Calculated properties

At the HSE06 on r²SCAN geometries level, an O atom (bonded to 3 Ga; 3.25 Å from the defect) at an O vacancy holding one H (charge +1; as H on metal; the missing O was bonded to 3 Ga; nearest metals Ga at 1.9 Å, Ga at 2.2 Å, Ga at 2.6 Å, Ga at 2.7 Å and Ga at 2.9 Å) in glassy Ga$_{2}$O$_{3}$ (remark: such values missed their lab check; a learned potential made the glass) shows a C_Q (e²qQ/h) of ¹⁷O of 5.97 MHz.